Calculated properties

| Crystal | Space group | System | Functional | δ$_{IS}$ (Sn, rel. to CaSnO$_{3}$ or SnO$_{2}$) [mm/s] | tin quadrupole splitting Δ [mm/s] | Principal component of the electric field gradient at the tin site [×10²¹ V/m²] | Sn-site field-gradient asymmetry parameter |
|---|---|---|---|---|---|---|---|
| Li$_{5}$Ni$_{3}$Sn$_{2}$O$_{10}$ | P$\bar{1}$ | 119Sn Mössbauer parameters | r²SCAN | 0.26 | 0.52 | -5.47 | 0.95 |
| CuSnSb$_{2}$ | I$\bar{4}$2d | 119Sn Mössbauer parameters | r2SCAN+rVV10 | 2.12 | -0.07 | 0.85 | 0.00 |
| Ca$_{2}$Ir$_{5}$SnSi$_{2}$ | P4/mbm | 119Sn Mössbauer parameters | r²SCAN | 1.36 | -0.70 | 8.50 | 0.00 |
| SnSi$_{2}$O$_{6}$ | C2/c | 119Sn Mössbauer parameters | r²SCAN | -0.07 | 0.44 | -4.86 | 0.77 |
| YAuSnSeS$_{2}$ | Cmcm | 119Sn Mössbauer parameters | r2SCAN+rVV10 | 3.45 | -1.68 | 20.2 | 0.19 |
| MgSn$_{2}$Te$_{4}$ | C2/m | 119Sn Mössbauer parameters | r2SCAN+rVV10 | 3.19 | 1.16 | -14.0 | 0.00 |
| Rb$_{3}$SnCl$_{6}$ | P2$_{1}$/c | 119Sn Mössbauer parameters | r2SCAN+rVV10 | 2.72 | -0.12 | 1.36 | 0.66 |
| RaSn(BO3)2 | R-3 | 119Sn Mössbauer spectrum | r²SCAN | -0.13 | -0.13 | 1.51 | 0.00 |
| Ba$_{3}$SnSb$_{2}$O$_{9}$ | P$\bar{3}$m1 | 119Sn Mössbauer parameters | r²SCAN | 0.69 | -0.09 | 1.07 | 0.00 |
| F₄RaSn | P4/nmm, tetragonal | tin-119 Mössbauer spectra | r2SCAN+rVV10 | 3.29 | 2.07 | -25.0 | 0.00 |
| CaCuAgSn$_{2}$ | I$\bar{4}$m2 | 119Sn Mössbauer parameters | r²SCAN | 1.85 | -0.53 | 6.40 | 0.19 |
| NiSn4 | P4/mmm | 119Sn Mössbauer spectrum | r²SCAN | 2.27 | -0.62 | 7.15 | 0.57 |